DFT results

ωB97X-D3(BJ) gives the bimolecular gas-phase exchange RhF6 + AlI3 → RhF5I + AlFI2 (remark: spin-contaminated; a ground state's spin is unsure) a Rh-I distance (new bond in the first product) of 2.68 Å, a Rh-I Mayer bond order (new bond in the first product) of 0.68 and a Hirshfeld charge on the Rh in the first product of 0.81 e.